{"formula": "F segregant at the Σ3 (112)[1-10] STGB in bcc Mo", "case": "Mo-site substitution, d = 0.7 Å from the GB plane, GB area per solute 0.73 nm²", "xc": "r²SCAN", "remark": "this method missed its lab check", "segregation energy from a substitutional site in bulk Mo (negative if bound) [eV]": -0.76}